First-principles data

We ran TASK on ZnAl4As4Se [R3m] and found that its excess of the minimum direct energy gap over E_g (DFT, TASK functional) is 0.55 eV.
When orthorhombic BaCdSiS4 [Ama2, orthorhombic] is calculated with TASK, the excess of the minimum direct energy gap over E_g (DFT, TASK functional) is 0.00 eV.